[DFT-HSE06] monoclinic HfO2 (P21/c), Zr on Hf's site next to interstitial Cu, charge 0, spin 1/2, about C1 symmetry, nucleus: Cu with 3 O at 1.95 to 2.19 Å, 1 Zr at 2.55 Å and 3 Hf at 2.63 to 2.74 Å, part of the defect, 2.55 Å from the atom with the most spin (remark: not checked against measurements; this charge is never the stable one): copper-63 quadrupolar coupling constant = -43.2 MHz, η = 0.13